First-principles data

| Crystal | Symmetry | Functional | Remark | Static εr | lab value |
|---|---|---|---|---|---|
| orthorhombic FeZrF₆ | Immm | r2SCAN+U and HSE06 | has imaginary modes | 5.9 | - |
| rhombohedral Al₂SnO(BO₃)₂ | R32 | r²SCAN | - | 10.5 | - |
| monoclinic CaHfGeO₅ | C2/c | r²SCAN | has imaginary modes | 21.5 | - |
| monoclinic Sr₃CoIrO₆ | C2/c | r2SCAN+U and HSE06 | - | 12.5 | - |
| orthorhombic Re₂O₅(SO₄)₂ | Pba2 | r2SCAN and r2SCAN+rVV10 | - | 8.6 | - |
| sellaite (magnesium fluoride) | - | r²SCAN | - | 5.1 | static permittivity 5.5 |
| monoclinic Dy₂GeO₅ | C2/c | r²SCAN | - | 11.6 | - |
| cubic Cs₂NaTlF₆ | Fm3̄m | r²SCAN | - | 7.2 | - |
| Li3Zn2SbO6 | C2/m | r²SCAN | - | 19.0 | - |
| triclinic AgTeS | P1 | r2SCAN and r2SCAN+rVV10 | - | 48.0 | - |
| orthorhombic SrCaCuO₃ | Imm2 | r2SCAN and HSE06 | - | 14.3 | - |
| monoclinic Ti(PO₄)F | C2/c | r²SCAN | - | 16.4 | - |